Simulation summary

IrO2 (iridium oxide) (space group P4_2/mnm), interstitial F diffusion / DFT (r2SCAN) (remark: not checked against measurements) / migration barrier for diffusion along [001] (without zero-point energy) 0.37 eV / migration barrier for diffusion along [001] (with zero-point energy) 0.34 eV